{"compound": "the gas-phase insertion ZrF4 + SiH2 → Zr(SiH2F)F3", "method": "CCSD(T)//ωB97X-D3(BJ)", "remark": "the same calculation in ωB97M-V missed its lab check on activation energies; its basis overbinds saddles with such heavy atoms, so the barrier is probably too low", "transition-state enthalpy at 298 K (relative to the separated reactants, singlet path, step 2 of 2) [kJ/mol]": -99.2}
{"compound": "Si36N22C28H54 model of a-SiCN:H at 39 at% H", "system": "reaction Si-CH3 + CH3OH → Si-OCH3 + CH4 of one molecule with one Si-CH3 bond, at one 1.86 Å Si–C bond selected for a low-energy product, attacked Si coordinated by 1 H, 2 N and 1 C, leaving C by 3 H and 1 Si at 105°, 107° and 120° to that bond", "method": "transition-state theory on r²SCAN+rVV10", "remark": "not checked against measurements; the glass is a bond-switching model; may be several orders of magnitude too high; no tunnelling or back reaction", "log10 of the rate constant in s⁻¹ (once the molecule is beside the bond, 25 °C)": -27.7, "log10 of the rate per bond in s⁻¹ (in equilibrium with the gas at 1 bar, 25 °C)": -30.9}
{"compound": "amorphous sp² network of BN", "system": "reaction B-N + H2 → B-H + H-N of one molecule with one B-N bond, single representative site, initially r(B–N) = 1.46 Å, 3 N on the attacked B, 3 B on the leaving N, angles to the bond 119°/129°, transition state", "method": "r²SCAN+rVV10", "remark": "the glass is a bond-switching model; the attacked bond doesn't fully break", "imaginary wavenumber with the rest of the glass held still [cm-1]": 1423, "distance from the attacked B to the leaving N [Å]": 1.60, "distance from the attacked B to the molecule's attacking H [Å]": 1.42, "distance from the molecule's attacking H to the transferred H [Å]": 1.07, "distance from the leaving N to the transferred H [Å]": 1.28}
{"compound": "4H-carborundum", "system": "pair made of P substituting for Si and a vacancy on the C sublattice (PSi–VC), 4H polytype, charge +2, spin 1/2, on the quasi-cubic site of C and the quasi-cubic site of Si, about C3v symmetry, nucleus: Si with 4 C at 1.88 to 1.89 Å, 4.43 Å from the atom with the most spin, mean of 3 alike", "method": "r²SCAN on HSE06 geometries", "net spin on the atom (in its Voronoi cell) [electrons]": 0.002}
{"compound": "one Cu atom on a free-standing 1H-WS2 sheet with a WS3 vacancy complex cut from the top side, three S neighbours of the missing W being absent", "method": "RPBE on r²SCAN+rVV10 geometries", "remark": "the same calculation in r2SCAN+rVV10 missed its lab check", "binding energy (at its deepest site, against the free atom, positive if bound) [eV]": 2.98, "energy relative to the free atom (at the transition state for passing through) [eV]": -2.97, "energy relative to an adatom on the pristine sheet (at its deepest site) [eV]": -2.44, "energy relative to an adatom on the pristine sheet (at the transition state for passing through) [eV]": -2.43}
{"compound": "reaction MoCpN* → Mo(Cp)* + N* on Mo(110)", "method": "harmonic transition-state theory on r²SCAN+rVV10//rev-vdW-DF2", "remark": "the same calculation in rev-vdW-DF2 missed its lab check on barriers", "log10 of the forward rate constant in s⁻¹ (200 °C)": 2.4, "log10 of the forward rate constant in s⁻¹ (300 °C)": 4.3, "log10 of the forward rate constant in s⁻¹ (400 °C)": 5.6, "log10 of the backward rate constant in s⁻¹ (300 °C, per site at unit coverages)": 7.2}
{"compound": "SrZnSi", "space_group": "P63/mmc", "system": "r2SCAN structure", "method": "HSE06 + Boltzmann transport with a constant relaxation time", "remark": "the same calculation in r2SCAN missed its lab check on Hall coefficients for a constant mean free path; the mean Hall coefficient's sign depends on the scattering that is assumed; may not be converged; so anisotropic that a polycrystal's value can lie far from the mean", "ordinary weak-field Hall coefficient at 295 K (negative if electron-like) (field along a) [×10⁻¹⁰ m³/C]": 115, "ordinary weak-field Hall coefficient at 295 K (negative if electron-like) (field along c) [×10⁻¹⁰ m³/C]": 207, "ordinary weak-field Hall coefficient at 295 K (negative if electron-like) (averaged over directions) [×10⁻¹⁰ m³/C]": 146}
{"compound": "bare Si(100) in the p(2×2) buckled-dimer reconstruction", "system": "C atom (in C6H15O3Si; bonded to 2 H, O and C; one of 2 alike) of reacted Si(OEt)4 (split into C6H15O3Si (on Si) and C2H5O (on Si)), at a coverage of 0.85/nm²", "method": "r²SCAN on r²SCAN+rVV10 geometries", "remark": "other products may be lower", "Bader charge of C (ground state) [e]": 0.56, "range of the initial-state C 1s shifts over the like atoms (highest less lowest) [eV]": 0.34}
{"compound": "a single Mg adatom on bare θ-TaN(0001), ending in Ta", "method": "r²SCAN+rVV10", "remark": "this method missed its lab check on metal adatoms; the program warned about an electronic state; the slab's magnetism may be an artefact", "adsorption energy from the free atom (negative if bound) [eV]": -2.640}
{"compound": "0.25 ML O(hcp)/Ru(0001)-(2×2)", "system": "surface Ru atom (bonded to O and 9 Ru, and to Cl of the adsorbate; 1.1 Å below the adsorbate-free surface's top heavy atom; one of 2 alike) beside reacted MoCl5 (split into Cl4Mo (on Ru) and Cl (on Ru)), at a coverage of 0.99/nm²", "method": "PBEsol ΔSCF on r²SCAN+rVV10 geometries", "remark": "its lab check passed, but had no case like this; other products may be lower", "core-level Ru 3d5/2 binding energy (from the Fermi level, calibrated to one measured line) [eV]": 280.18, "core-level Ru 3d5/2 binding-energy shift (relative to the substrate's own line) [eV]": 0.19}
{"compound": "Q³ α-cristobalite SiO2(101) surface (4.9 SiOH nm⁻²)", "system": "band of the Si-O stretch of OH bonded to Si (mixed with the bend of CH bonded to two C and Hf; motion of the slab's own bonds; the lower in wavenumber of 2 such; 2 modes per cell) at the reacting site after the step O-H* + HfCp(NMe2)3 → O-Hf(C5H5)(NMe2)2* + HNMe2, cell area 1.6 nm²", "method": "r²SCAN+rVV10", "remark": "such values missed their lab check in r2SCAN+rVV10; the product may have lower forms", "harmonic wavenumber of the band's lowest mode [cm-1]": 906, "harmonic wavenumber of the band's highest mode [cm-1]": 920, "harmonic wavenumber (as seen by a field normal to the surface) [cm-1]": 920, "harmonic wavenumber (as seen by a field parallel to the surface) [cm-1]": 907}
{"compound": "sinoite (disilicon dinitride oxide)", "system": "vacancy on the N sublattice (VN), overall spin moment 1 μB when the defect charge is 0, 0 μB when it is -1", "method": "DD-r²SCAN", "remark": "the same atoms are lower as another defect", "transition level above valence band (0/-1) [eV]": 4.62, "transition level below conduction band (0/-1) [eV]": 3.42}